r2SCAN meta-GGA run on Ti2V2GaAlC2 in P-6m2, neutral C monovacancy, C-rich growth conditions finished: defect formation enthalpy ΔH_f = 3.04 eV
r2SCAN+rVV10 run on Ac3MgIr in R3m finished: crystal density = 8.96 g cm⁻³, ΔE vs. competing phases = 42 meV atom⁻¹, atomization energy per atom = 4.56 eV atom⁻¹, density of states at the Fermi level = 0.85 per eV per atom